Simulation summary

Bi<sub>7</sub>NbSi<sub>8</sub>O<sub>28</sub> [P1] / HSEsol / density: 6.46 g/cm³ / energy above competing phases: 102 meV/atom
Ca<sub>3</sub>Ga<sub>3</sub>NbSi<sub>2</sub>O<sub>14</sub> (calcium niobium gallium silicate) [P321] / r2SCAN+rVV10 / density: 4.17 g/cm³ / energy above competing phases: 20 meV/atom / cohesive energy: 6.05 eV/atom; vs measured: density 4.15 g/cm³ (langasite type, single crystal, 298 K)
copper zinc indium sulfide (Cu<sub>2</sub>ZnIn<sub>2</sub>S<sub>5</sub>) [Cm] / DFT-r2SCAN / density: 4.63 g/cm³ / energy above competing phases: 12 meV/atom / cohesive energy: 3.58 eV/atom
Sc<sub>3</sub>AsTe<sub>2</sub> [R-3m] / r2SCAN+rVV10 / density: 5.49 g/cm³ / energy above competing phases: 6 meV/atom / cohesive energy: 4.95 eV/atom / states at Fermi level: 0.70 per eV per atom
Pt-Al compound PtAl<sub>5</sub> [I4/mcm] / DFT-r2SCAN / density: 5.44 g/cm³ / energy above competing phases: 36 meV/atom / cohesive energy: 4.39 eV/atom / states at Fermi level: 0.17 per eV per atom
Fe-Pd compound Fe<sub>3</sub>Pd<sub>8</sub> [Cmmm] / DFT-r2SCAN / density: 10.74 g/cm³ / energy above competing phases: 7 meV/atom / cohesive energy: 4.41 eV/atom / states at Fermi level: 0.50 per eV per atom
cadmium zinc selenide (CdZn<sub>2</sub>Se<sub>3</sub>) [Cc] / DFT-r2SCAN / density: 5.41 g/cm³ / energy above competing phases: 7 meV/atom / cohesive energy: 2.74 eV/atom
neodymium rhodium antimonide (Nd<sub>3</sub>Rh<sub>7</sub>Sb<sub>4</sub>) [C2/m] / DFT-r2SCAN / density: 9.85 g/cm³ / energy above competing phases: 8 meV/atom / states at Fermi level: 0.66 per eV per atom
Mn5Si3-type Zr<sub>5</sub>Si<sub>3</sub> / DFT-r2SCAN / density: 5.82 g/cm³ / energy above competing phases: 22 meV/atom / cohesive energy: 6.17 eV/atom / states at Fermi level: 0.37 per eV per atom; vs measured: density 5.99 g/cm³
Mn-Pd compound MnPd<sub>2</sub> [Pnma] / DFT-r2SCAN / density: 9.96 g/cm³ / energy above competing phases: -13 meV/atom / cohesive energy: 4.26 eV/atom / states at Fermi level: 0.20 per eV per atom
WGe [P213] / DFT-r2SCAN / density: 13.87 g/cm³ / energy above competing phases: 166 meV/atom / cohesive energy: 5.76 eV/atom / states at Fermi level: 0.56 per eV per atom
Ba<sub>4</sub>GaSbO<sub>8</sub> [Cmmm] / DFT-r2SCAN / density: 6.54 g/cm³ / energy above competing phases: -25 meV/atom / cohesive energy: 5.18 eV/atom
Ruddlesden-Popper distrontium titanate / r2SCAN+rVV10 / density: 5.06 g/cm³ / energy above competing phases: -10 meV/atom / cohesive energy: 6.30 eV/atom; vs measured: density 4.7 g/cm³
barium lanthanum copper fluoride (Ba<sub>3</sub>La<sub>8</sub>CuF<sub>32</sub>) [Cm] / DFT-PBEsol / density: 5.35 g/cm³ / energy above competing phases: 75 meV/atom
CaTiGeO<sub>5</sub> [C2/c] / DFT-r2SCAN / density: 4.12 g/cm³ / energy above competing phases: -11 meV/atom / cohesive energy: 5.94 eV/atom
lanthanum bismuth sulfide (LaBi<sub>3</sub>S<sub>6</sub>) [P2<sub>1</sub>/m] / DFT-r2SCAN / density: 6.31 g/cm³ / energy above competing phases: 24 meV/atom / cohesive energy: 3.77 eV/atom